Computed values

compound & space group & system & theory & remark & result \\
\hline
rutile SnO2 & P42/mnm & F on O's site next to Ga on Sn's site, in its lowest form at each charge & HSE06 & not checked against measurements & relaxation volume ΔV$_{rel}$ of the 0 charge state -3.7 Å^3; strain derivative of the formation energy in charge state 0 under tensile biaxial strain in the (001) plane 46 meV/%; formation energy change per unit tensile strain under [100] uniaxial stress, defect charge 0 10 meV/% \\
reaction 11/8 Mo5Si3(s) + MoF6(g) → 21/8 Mo3Si(s) + 3/2 SiF4(g) & - & - & optB88-vdW//rev-vdW-DF2 & this method missed its lab check, putting depositions too far uphill & ΔE$_{rxn}$ (electronic) -5.17 eV; reaction free energy at 200 °C with each gas at 1 bar -5.44 eV; reaction free energy at 300 °C with each gas at 1 bar -5.49 eV; reaction free energy at 400 °C with each gas at 1 bar -5.55 eV \\
amorphous In-Zn oxide (In:Zn = 2:1) & - & O atom (bonded to 4 In; 2.56 Å from the defect) at an O vacancy holding one H (charge +1; as H on metal; the missing O was bonded to 4 In; nearest metals In at 1.9 Å, In at 2.1 Å, In at 2.4 Å, In at 2.6 Å and In at 3.3 Å) & HSE06 on r2SCAN geometries & such values missed their lab check; a learned potential made the glass & ¹⁷O NMR quadrupolar coupling parameter C_Q 1.80 MHz \\
antiparallel bilayer of GaSe-type AlSe on ZrS2 midway between AbC AccA and AbC BaaB stacking & - & stacking order: bottom → top, anions: uppercase, in-plane lattices: strained to match & rev-vdW-DF2 & not checked against measurements & electrostatic potential difference (vacuum above minus vacuum below) 90.2 mV \\
substitutional H on an O site in amorphous indium antimony oxide (In/Sb = 5/1) & - & site mean, E$_F$ set to the CBM, μ values = ½E(O$_2$) and ½E(H$_2$) & HSE06 (relaxed in HSE06) & a learned potential made the glass; not checked against measurements & E^f (q = +1) 2.69 eV \\
amorphous In-Ga-Zn oxide (In:Ga:Zn = 2:3:1) & - & O atom (neighbours In at 2.05 Å (which has 4 O), In at 2.08 Å (5 O), In at 2.11 Å (5 O)), defect-free, quenched sample 7, 1 eV broadening, energy scale calibrated to ZnO's measured peak & r2SCAN with a full core hole & such values missed their lab check; a learned potential made the glass & O K-edge onset energy (σ = 0.25 Mb) 531.30 eV; centroid energy of the O K-edge absorption spectrum between 528 and 548 eV 538.30 eV; energy position of peak 1 of 3 in the O K-edge X-ray absorption near-edge structure 532.7 eV; energy of the 2nd of 3 maxima in the oxygen K-edge X-ray absorption spectrum 536.8 eV; O K-edge XANES peak position (peak 3 of 3) 538.5 eV \\
pristine Co(0001) & - & surface Co atom (bonded to H and 9 Co, and to P of the adsorbate; 0.1 Å above the adsorbate-free surface's top heavy atom) beside intact adsorbed PH3, at a coverage of 1.19/nm² & r2SCAN ΔSCF on r2SCAN+rVV10 geometries & its lab check passed, but had no case like this; at best metastable, as a reacted form is lower; about the mean of a spin-split line & XPS chemical shift of Co 2p3/2 from the substrate component 0.01 eV; initial-state contribution to the Co 2p3/2 core-level shift relative to the substrate peak -0.24 eV; final-state contribution to the Co 2p3/2 core-level shift relative to the substrate peak 0.25 eV \\
α-cristobalite SiO2(101) with 4.9 F per nm², after replacing 2.5 O per nm² by 2 F each & - & reaction O(surface) + 2 HF(g) → 2 F(surface) + H2O(g), 1.63 nm² cell & rev-vdW-DF2//r2SCAN+rVV10 & not checked against measurements & average reaction energy from 1.8 per nm² to this coverage -0.85 eV \\
m-hafnium dioxide & - & complex of a calcium-on-hafnium substitution and the hydrogen interstitial, total magnetic moment 1 μB for q = 0 and 0 μB for q = -1 & HSE06 & one charge is never the lowest (negative U); from an extrapolated curve; such values missed their lab check & lattice relaxation energy in charge state 0, starting from the relaxed structure of charge state -1 1.24 eV; Huang-Rhys parameter for charge state 0, from the relaxed geometry of charge state -1 38 \\
ZnF$_2$(110) surface with one added formula unit of ZnF$_2$ & - & reaction Zn* + F* + SiBr4(g) → ZnBr* + SiFBr3(g) at the added Zn atom (originally bonded to 5 F), in-plane supercell area: 1.65 nm2 & rev-vdW-DF2//r2SCAN+rVV10 & not checked against measurements & ligand uptake energy (negative = exothermic) -1.07 eV \\
clean monoclinic ZrO$_2$($\bar{1}$11) surface & - & surface O atom (bonded to 2 Zr, and to Sn of the adsorbate; 0.1 Å above the adsorbate-free surface's top heavy atom) beside intact adsorbed Sn(NMe2)4, at a coverage of 0.75/nm² & HSE06 ΔSCF on r2SCAN+rVV10 geometries & its lab check passed, but had no case like this & O 1s BE (vs. E$_{vac}$ of the adsorbate-free surface, one-point calibration to experiment) 534.46 eV; XPS chemical shift of O 1s from the substrate component -0.72 eV \\
subsurface interstitial Cl under the W(110) surface & - & 1.8 Cl atoms/nm², most stable site 2.15 to 4.3 Å deep & rev-vdW-DF2 & metastable, as a structure with a displaced host atom lies over 1 eV lower & Cl vibrational frequency (lowest of three modes, frozen lattice) 271 cm^-1; median of the three chlorine vibration frequencies in the rigid-lattice approximation 460 cm^-1; highest of the three vibrational frequencies of Cl (host atoms fixed) 507 cm^-1 \\
polar orthorhombic (Pca21) HfO2 with La on 12.5% of the cation sites and compensating vacancies on 3.12% of the O sites, with the dopants filling adjacent cation planes in turn, normal to the polar phase's a axis & - & stress-free, Hf28La4O62 cell, uniform polarization reversal with the polar and spacer layers swapping roles & PBEsol & not checked against measurements & ferroelectric switching barrier 73.2 meV per formula unit; ΔE(reversed − initial), same dopant site occupancy 47.3 meV per formula unit; ½ΔP on switching, c-axis component 43.7 μC cm⁻² \\
wurtzite aluminium nitride & No. 186 & complex of a calcium-on-aluminum substitution and a silicon-on-aluminum substitution, global-minimum configuration found for each charge state & HSE06 & not checked against measurements & shift of the defect formation energy on -1.5% hydrostatic volume change, q = +1, Fermi level pinned at the valence band maximum 168 meV; shift of the defect formation energy on +1.5% hydrostatic volume change, q = +1, Fermi level pinned at the valence band maximum -166 meV; E$_{form}$(ε$_{biax}$ = -2%) − E$_{form}$(ε$_{biax}$ = 0), (001) plane, q = +1, E$_F$ = E$_V$ 217 meV; E$_{form}$(ε$_{biax}$ = +2%) − E$_{form}$(ε$_{biax}$ = 0), (001) plane, q = +1, E$_F$ = E$_V$ -240 meV; change in defect formation energy at -1% strain under uniaxial stress along [100] for charge state +1, most favorable orientation, Fermi level at the VBM 20 meV; change in defect formation energy at +1% strain under uniaxial stress along [100] for charge state +1, most favorable orientation, Fermi level at the VBM -66 meV \\
amorphous oxide of Ga and Zn in the atomic ratio 5:1 & - & Ga atom (with a share of the trapped electrons; neighbours O at 1.85, 1.97 and 2.01 Å; nearest metal Ga at 2.51 Å; 1.44 Å from the defect) at an O vacancy (charge 0; the missing O was bonded to 3 Ga; nearest metals Ga at 1.3 Å, Ga at 1.4 Å, Ga at 3.0 Å, Ga at 3.2 Å and Ga at 3.5 Å) & r2SCAN & not checked against measurements; a learned potential made the glass; includes a lasting rearrangement of the glass; with the core hole its sign may differ & initial-state chemical shift of the Ga 1s binding energy from its mean in the defect-free film 0.28 eV; defect-induced initial-state shift in the Ga 1s binding energy of the same atom -0.07 eV \\
gaseous IrO3 & - & p = 10 Pa, p(N$_2$) = 100 Pa & unimolecular rate theory on CCSD(T)//PBE0-D3(BJ) & the same calculation in ωB97M-V missed its lab check on main-group rates; the program warned about an electronic state & log10 of the upper-bound overall first-order rate of one-step unimolecular decomposition in s⁻¹ at 100 °C -43.7; log10 of the upper-bound overall first-order rate of one-step unimolecular decomposition in s⁻¹ at 200 °C -31.8; log10 of the upper-bound overall first-order rate of one-step unimolecular decomposition in s⁻¹ at 300 °C -24.2; log10 of the upper-bound overall first-order rate of one-step unimolecular decomposition in s⁻¹ at 400 °C -18.8 \\
V_O + 2 H near the a-Al$_2$O$_3$/a-SiO$_2$ interface & - & z = 5.2 Å into amorphous Al$_2$O$_3$, with z = 0 at interface 1 & TASK & one site in one model; one charge is only metastable; the glass itself may hold the carrier; the passivant doesn't stay bonded at the defect; includes a wider rearrangement of the stack; an unsure charge correction; the same calculation in HSE06 missed its lab check & +3/+2 trap level above the valence band edge of amorphous Al$_2$O$_3$ -0.12 eV \\
trinickel silicide & No. 221 & vacancy-assisted tin migration, starting from Sn_Ni + V_Ni, lowest-energy pair with Sn moved to the Si site & RPBE on r2SCAN geometries & the same calculation in r2SCAN missed its lab check; an upper bound & extrinsic diffusion activation energy (fixed vacancy concentration) 0.53 eV \\
amorphous Ta$_2$O$_5$ with 4.7 OH groups/nm² & - & Zr atom (in C4H14N2OZr; bonded to O and 2 N, and to 3 O of the surface) of the adsorbed product of the step O-Zr(NMe2)3* + H2O → O-Zr(NMe2)2(OH)* + HNMe2 (earlier: Zr(NMe2)4 binds at O-H and loses NMe2 as HNMe2), at a coverage of 0.79/nm² & PBEsol ΔSCF on r2SCAN+rVV10 geometries & not checked against measurements; one small patch, and a learned potential made the glass; the surface is metastable, as it has a lower form; one NMe2 had taken a further hydrogen beforehand, which the equation doesn't show; the product may have lower forms; less sure for a transition metal in a compound & Zr 3d5/2 XPS binding-energy shift relative to Zr bonded to 4 N in gas-phase tetrakis(dimethylamino)zirconium 1.18 eV \\
isolated Ta adatom on a 1T-ZrS$_2$ monolayer & - & - & r2SCAN+rVV10 & - & nearest-neighbor S distance at the lowest-energy site 2.33 Å; height above the topmost atom of the clean surface at the most stable adsorption site 0.78 Å; Bader charge at the lowest-energy site 1.15 e; absolute Hirshfeld spin moment of the adatom at its most stable site 0.39 Bohr magnetons \\
asymmetric-dimer Si$_{0.5}$Ge$_{0.5}$(100)-p(2×2) dosed from the pristine state to 4.9 adsorbed H per nm² & - & removal of one surface atom as GeH(g), in-plane supercell area: 1.23 nm2 & RPBE//r2SCAN+rVV10 & not checked against measurements; an upper bound; one random arrangement of the alloy & energy cost of removal at the easiest site found, with any ligands abstracted from the surface 4.87 eV \\
substitutional Zn on the Ir site at the Σ3 (112)[1$\bar{1}$0] symmetric tilt grain boundary of CsCl-type IrAl & - & most compressed Ir substitutional site, solute coverage 1/0.88 nm⁻² & r2SCAN & not checked against measurements & segregation energy relative to a substitutional site in bulk IrAl (negative = favorable segregation) -0.06 eV \\
amorphous phase of In-Ga-Zn-O with 1:1:4 cation stoichiometry & - & Zn atom (bonded to 4 O; 3.91 Å from the defect) at an O vacancy with one H 2.9 Å away (charge -1; as H on metal; the missing O was bonded to 4 Zn; the metals nearest to the vacant site are Zn at 1.1 Å, Zn at 1.6 Å, Zn at 2.2 Å, Zn at 3.2 Å and Zn at 3.3 Å) & r2SCAN & such values missed their lab check; a learned potential made the glass; metals trap two of the electrons, and in HSE06 such forms are almost never as stable as charge +1; includes a lasting rearrangement of the glass; the sign means little, as η is near 1 & nuclear quadrupole coupling constant C_Q of ⁶⁷Zn -29.5 MHz; EFG asymmetry parameter η 0.97 \\
periclase (magnesia) & - & mercury-on-magnesium substitution, charge -1, spin 1/2, about Oh symmetry, nucleus: Mg with 6 O at 1.93 to 2.13 Å, 4.29 Å from the atom with the most spin, mean of 6 alike & HSE06 & the isotropic part lacks core polarization & ²⁵Mg principal hyperfine coupling constant of smallest magnitude -6.18 MHz; ²⁵Mg A-tensor eigenvalue ranked second by absolute value -6.18 MHz; ²⁵Mg principal hyperfine coupling constant of largest magnitude -7.17 MHz \\
the gas-phase reaction Ru(cymene) + Si(OH)(NH2)3 → RuH(OSi(NH2)3)(cymene) & - & second reactant: a molecular model of a silanol on nitride; surface modeled: silicon nitride; cymene: p-cymene & PW6B95-D3(BJ)//ωB97X-D3(BJ) (ωB97X-V for some structures) & not checked against measurements; the new group bends back onto the metal, which a surface may not allow & enthalpy of reaction at 298 K -235.2 kJ/mol \\
gas-phase dissociative electron attachment e⁻ + SeH(OSiMe3) → SeH + OSiMe3⁻ & - & - & PBE0-D3(BJ)//ωB97X-D3(BJ) & not checked against measurements & E$_{th}$ (thermochemical, 0 K) -0.15 eV \\
molybdenum & No. 229 & (100) cleavage through a layer of substitutional Al on Mo sites, aluminum sheet concentration 2.52/nm², equivalent to 1 in every 4 primitive planar cells, neutral supercell, split at an interlayer distance of 1.58 Å & RPBE on rescaled r2SCAN geometries & not checked against measurements; may be of another magnetic state & Griffith work of fracture after relaxation (both fracture surfaces together) 5.49 J/m² \\
CH$_3$CHO(ads) → CH$_3$CO(ads) + H(ads) on the Pt(111) surface & - & - & rev-vdW-DF2 & this method missed its lab check & activation energy from the adsorbed reactant 0.11 eV; transition-state energy relative to the gas-phase reactant -0.49 eV \\
F-doped Σ3 (112)[1$\bar{1}$0] symmetric tilt grain boundary of fcc Al & - & most compressed Al substitutional site, solute coverage 1/0.78 nm⁻² & r2SCAN & this method missed its lab check; the solute relaxes over 1 Å off that site & segregation energy from its most stable form, off the lattice sites beside an empty Al site, in bulk Al (negative if bound) -0.30 eV \\
gaseous AlH(PH3) & - & name: hydrido(phosphine)aluminium & binary-encounter-Bethe (BEB) theory on G0W0 levels//ωB97X-D3(BJ) & not checked against measurements & E(σ$_{max}$) for electron-impact ionization 49 eV \\
Si$_4$O$_5$N$_2$ with an amorphous structure & - & reaction Si-O + H2 → Si-H + H-O of one molecule with one Si-O bond, site selected as typical, Si–O distance 1.62 Å, first shell of 3 O and 1 N for the attacked Si and 2 Si for the leaving O, Si–O–Si = 124° & r2SCAN+rVV10 & a learned potential made the glass; the attacked bond doesn't fully break & zero-point vibrational energy (ZPVE) correction to the saddle-point energy relative to the free molecule and the gas-free glass 0.14 eV; reaction-energy zero-point correction ΔZPE (free gas and pristine glass as reference) 0.27 eV \\
wurtzite AlN co-doped with Ca (16.7% of cation sites) and Si (16.7% of cation sites) & - & ε = +1% (biaxial), (0001) film, Al$_{32}$Ca$_8$Si$_8$N$_{48}$ SQS supercell, collective wurtzite-to-wurtzite inversion via the layered-hexagonal geometry & r2SCAN+rVV10 & - & average anion displacement during polarization switching, measured against the cations 1.142 Å; anion effective charge Z$_{eff}$ averaged over its displacement -3.03 e \\